crystal & case & method & remark & result \\
\hline
SiO$_2$ layer on Si$_{0.75}$Ge$_{0.25}$(001) strained to match silicon in-plane & Si dangling bond (backed by two Si and one Ge, a centre of the Pb family) with Sb in place of the Si near the interface, Si$_{0.75}$Ge$_{0.25}$ side of interface 1, d = 0.9 Å & HSE & one site in one model; not checked against measurements & passivation reaction energy (negative if exothermic) exchanging atoms with rhombohedral Sb and Si (Fermi level at mid-gap of Si0.75Ge0.25) -0.94 eV \\
wurtzite AlN & zirconium-hydrogen pair ($\mathrm{Zr_{Al}}$–$\mathrm{H_{i}}$), charge -1, spin 1/2, about Cs symmetry, nucleus: Zr with 1 H at 1.85 Å and 5 N at 2.09 to 2.81 Å, part of the defect and with the most spin & DD-PBE0 on HSE06 geometries & hardly checked against measurements for such a metal; much of the isotropic part may be the PAW potential's error; the isotropic part is numerically unsure by about 3 MHz; the orbital term is left out, and may be large; the isotropic part lacks core polarization & ⁹¹Zr isotropic hyperfine coupling constant 79.3 MHz \\